Calculated properties

Within r²SCAN+rVV10, trigonal Cu₅C₃N in P3m1 is found to have a magnetic moment of 0.00 μ_B/atom.

A (110)-oriented surface of cubic ZrOsTe in F4̄3m was studied in r²SCAN, where its surface energy γ equals 1.43 J/m^2.

Within r²SCAN, cubic Ho₅Tm₃Ir₂Al₂ in F4̄3m is found to have a shear modulus of 34 GPa and a Young's modulus E of 89 GPa.

Within r²SCAN, a (114)-oriented surface of tetragonal TaNi₅Be₂ in P4/nmm (nonmagnetic calculation) is found to have a work function φ of 5.06 eV.

Within r²SCAN, tetragonal La₂Ti₃O₉ in I4/mcm is found to have a density of 5.33 g/cm3, an E_hull (compound itself excluded from the hull) of 9 meV atom⁻¹ and a cohesive energy per atom of 6.96 eV per atom.

Within r²SCAN, cubic Hf₃Pt₃Sb₄ in I4̄3d is found to have a formation energy per atom of -0.79 eV per atom.

Within a fit to the RPA's screening (on r²SCAN's bands), orthorhombic LiBiS₂ in Cmme is found to have a reciprocal screening length of 1.20 Å⁻¹.

Pb16HgZr15O48 in R3 was studied in HSE06, where its average volume per atom equals 14.4 Å3/atom.

A (010)-oriented surface of orthorhombic KCu₅Si₃ in Cmcm was studied in r²SCAN, where its surface energy γ equals 0.85 J/m^2.

Within r²SCAN+U, rhombohedral Cu₃Ni₁₆O₁₉ in R3 is found to have a magnetic moment of 0.00 μ_B/atom.

Within HSE06, Sr12Ta7IO32 in P1 is found to have a computed energy band gap of 5.06 eV.

trigonal Al₂N in P3m1 was studied in r²SCAN, where its density equals 2.95 g/cm3, its E_hull (compound itself excluded from the hull) equals 101 meV atom⁻¹, its cohesive energy per atom equals 4.98 eV per atom and its D(EF) equals 0.10 per eV per atom.

orthorhombic LiPr₂Ni₂ in Immm was studied in r²SCAN (remark: 4f moments left out), where its magnetic moment equals 0.00 μ_B/atom.

Within r²SCAN, tetragonal LiRe₂Al₅ in P4/mmm is found to have a density of 7.35 g/cm3, an E_hull (compound itself excluded from the hull) of 149 meV atom⁻¹, a cohesive energy per atom of 4.51 eV per atom and a D(EF) of 0.34 per eV per atom.

Within r²SCAN, cation-ordered wurtzite Zn₃WN₄ is found to have a density of 7.43 g/cm3, an E_hull (compound itself excluded from the hull) of -188 meV atom⁻¹ and a cohesive energy per atom of 4.36 eV per atom.

trigonal MnSbF₉ in P3̄ was studied in r²SCAN+rVV10, where its formation energy per atom equals -2.50 eV per atom.